β-Ga2O3 (C2/m), Li(Ga) center, charge 0, spin 1, on the Ga site with 4 O at a mean 1.84 Å, about C1 symmetry, nucleus: Li with 4 O at 1.81 to 1.97 Å, part of the defect, 1.97 Å from the atom with the most spin | HSE06 | ⁷Li principal hyperfine coupling constant of smallest magnitude: -0.77 MHz | intermediate-magnitude principal value of the ⁷Li hyperfine tensor: -2.06 MHz | A(⁷Li) principal value (largest in magnitude): -6.01 MHz